At the DFT (PBEsol) level, infinite-layer SrCuO₂ (P4/mmm, #123) shows a ρ0λ along c of 2026 10⁻¹⁶ Ω m².

According to r2SCAN meta-GGA, TiBC (P6₃/mmc, #194) (in the ScBC lattice) has a ρ0λ along c of 5.933 10⁻¹⁶ Ω m².

At the r2SCAN meta-GGA level, BaPt₃P (P4mm, #99) (in the SrPt₃P lattice) shows a ρ0λ along c of 11.85 10⁻¹⁶ Ω m².

At the r2SCAN meta-GGA level, Ca2Cu3 (P-3m1) shows a ρ0λ along c of 23.02 10⁻¹⁶ Ω m².

According to r2SCAN meta-GGA, BaTi₂P₂ (I4/mmm, #139) has a ρ0λ along c of 18.04 10⁻¹⁶ Ω m².

At the r2SCAN meta-GGA level, ScNbSn (P4/nmm, #129) shows a ρ0λ along c of 17.28 10⁻¹⁶ Ω m².

According to r2SCAN meta-GGA, NiPdIn4 (P4/mmm) has a ρ0λ along c of 11.06 10⁻¹⁶ Ω m².

According to DFT (PBEsol), Ti₂CS (R3m, #160) has a ρ0λ along c of 123.7 10⁻¹⁶ Ω m².

At the r2SCAN+D3(BJ) level, Li₂B (R3̄m, #166) (in the Mg₂B lattice) shows a ρ0λ along c of 31.04 10⁻¹⁶ Ω m².

According to DFT (PBEsol), NbTiB4 (P6/mmm) (on the lattice of ZrTiB4) has a ρ0λ along c of 9.410 10⁻¹⁶ Ω m².

According to r2SCAN meta-GGA, LaAu₃Cu₂ (P6/mmm, #191) has a ρ0λ along c of 7.184 10⁻¹⁶ Ω m².

According to DFT (PBEsol), SrLa₂AlC (P4/mmm, #123) has a ρ0λ along c of 17.54 10⁻¹⁶ Ω m².